Computed values

Task: estimate the MACE-MPA-0 (machine-learned potential) result for tetragonal VW [No. 129].
Answer: formation energy -0.07 eV/atom

When CdSiP2 (chalcopyrite, I-42d) is measured, the smallest direct gap is 2.75 eV (300 K, electroreflectance).
Q: What does sX-LDA give for CdSiP2 [Pna21]?
A: The calculated smallest direct gap is 2.079 eV.

Task: estimate the GAM result for orthorhombic VWRhPt [No. 47].
Answer: volume 14.5 Å³/atom

Task: estimate the SevenNet-l3i5+D3(BJ) (machine-learned potential) result for cubic Rb2SrOsO6 [No. 225] (remark: without LO-TO splitting).
Answer: highest zone-center phonon frequency 785 cm-1